Simulation summary

crystal, system, theory, remark, ⁶⁷Zn NQCC (C_Q) [MHz]
am-InGaZnO₄, "Zn atom (bonded to 3 O and 1 H; to 4 O without the defect; 1.85 Å from the defect) at an O vacancy holding one H (charge +1; as H on metal; the missing O was bonded to 2 Ga and 1 Zn; nearest metals Ga at 1.8 Å, Zn at 2.0 Å, Ga at 2.8 Å, Zn at 3.2 Å and In at 3.3 Å)", HSE06 on r2SCAN geometries, such values missed their lab check; a learned potential made the glass, -32.2